Simulation summary

Within HSE06, monoclinic Sn$_{23}$O$_{44}$ [P2/m, #10] is found to have a calculated minimum direct band gap of 2.70 eV.
cubic K$_4$Sr$_{28}$Sn$_{11}$Bi$_{28}$ [P23, #195] was studied in HSE06, where its calculated minimum direct band gap equals 0.78 eV.
BaDyAuSe3 [Cmcm] was studied in HSE06 (remark: 4f levels left out), where its calculated minimum direct band gap equals 2.17 eV.
Within HSE06, orthorhombic CdPtO$_3$ [Pmma, #51] is found to have a calculated minimum direct band gap of 2.83 eV and a ρ of 9.73 g/cm3.
NaBaBr3 [Cmcm] was studied in r2SCAN, where its calculated minimum direct band gap equals 4.92 eV.
CaPbCu2SnTe4 [F222] was studied in HSE06, where its calculated minimum direct band gap equals 0.43 eV.
Within HSE06, triclinic As$_2$O$_2$Se [P1, #1] is found to have a calculated minimum direct band gap of 3.03 eV.
Within HSE06, NiPt3P8 [R-3] is found to have a calculated minimum direct band gap of 1.34 eV.
trigonal LiLuMg$_{18}$Se$_{16}$S$_4$ [P3m1, #156] was studied in r2SCAN, where its calculated minimum direct band gap equals 1.24 eV.
triclinic Zn$_2$CrTa$_2$O$_8$ [P$\bar{1}$, #2] was studied in r2SCAN+U, where its calculated minimum direct band gap equals 1.37 eV.
cubic Ba$_4$Ga$_6$O$_{12}$Te [I$\bar{4}$3m, #217] was studied in HSE06, where its calculated minimum direct band gap equals 2.92 eV and its calculated band-gap energy (incl. SOC) equals 2.72 eV.
Within HSE06, tetragonal GaHfNbO$_6$ [I$\bar{4}$, #82] is found to have a calculated minimum direct band gap of 3.98 eV, a ρ of 7.06 g/cm3 and a formation energy ΔE$_{cp}$ relative to the most competing phases of 65 meV/atom.